O-deficient orthorhombic Pca2_1 Hf₀.₅Zr₀.₅O₂ with uncompensated vacancies on 1.56% of the O sites, (111) film, 0% biaxial strain, Hf₁₆Zr₁₆O₆₃ SQS cell, single domain, axis 1 = long axis, axis 3 ∥ P (fluorite reference) by DFT-LDA (remark: not checked against measurements) -> elastic constant C44 91 GPa, elastic constant C55 98 GPa, elastic constant C66 137 GPa